Crystal & Space group & System & Functional & Remark & Result \\
\hline
PdAu$_{2}$Sn$_{2}$ & No. 15 & (0 0 1) slab, 6.6 Å thick & GGA-PBEsol & doubtful & N(E) within ~0.2 eV of E$_{F}$ 0.341 states/eV per atom \\
NiCu2Si & I-4m2 & - & GGA-PBEsol & - & N(E) within ~0.2 eV of E$_{F}$ 0.436 states/eV per atom; average Fermi velocity 6.562 10⁵ m/s; polycrystalline shear modulus in the Voigt-Reuss-Hill approximation 56.77 GPa; Young's modulus E in the Hill approximation 155.1 GPa; C$_{11}$ 236.2 GPa; C$_{12}$ 160.7 GPa \\
Y$_{2}$Sc$_{2}$Ge$_{2}$N & No. 139 & (1 0 0) slab, 6.4 Å thick & DFT-LDA & - & N(E) within ~0.2 eV of E$_{F}$ 0.830 states/eV per atom \\
ZnAl & No. 123 & - & r²SCAN & - & N(E) within ~0.2 eV of E$_{F}$ 0.293 states/eV per atom; average Fermi velocity 16.39 10⁵ m/s \\
BaZnIn & No. 12 & - & DFT-LDA & - & N(E) within ~0.2 eV of E$_{F}$ 0.760 states/eV per atom \\
V$_{2}$FePt$_{3}$ & No. 65 & (0 1 0) slab, 5.7 Å thick & GGA-PBEsol & not the ground state; doubtful & N(E) within ~0.2 eV of E$_{F}$ 1.253 states/eV per atom; spin polarization near E$_{F}$ 56.88 %; largest single-site spin moment (m$_{max}$) 2.508 μ_B \\
Pt$_{2}$ZnGa$_{2}$ & No. 127 & (1 0 0) slab, 13.9 Å thick & vdW-DF-C09 & - & N(E) within ~0.2 eV of E$_{F}$ 0.367 states/eV per atom \\
MgSc$_{3}$In & No. 63 & - & vdW-DF3-opt1 & - & N(E) within ~0.2 eV of E$_{F}$ 1.264 states/eV per atom \\
Ta$_{2}$WMo$_{3}$N$_{4}$ & No. 99 & (1 1 0) slab, 8.5 Å thick & r2SCAN+SOC & - & N(E) within ~0.2 eV of E$_{F}$ 0.388 states/eV per atom \\
WRuNi$_{2}$ & No. 119 & - & GAM & - & N(E) within ~0.2 eV of E$_{F}$ 0.915 states/eV per atom; average Fermi velocity 2.647 10⁵ m/s \\
MgScAu$_{2}$ & No. 225 & (1 1 0) slab, 11.7 Å thick & HSE & doubtful & N(E) within ~0.2 eV of E$_{F}$ 0.433 states/eV per atom \\
Co$_{3}$Sn$_{4}$ & No. 166 & - & r²SCAN & - & N(E) within ~0.2 eV of E$_{F}$ 0.764 states/eV per atom \\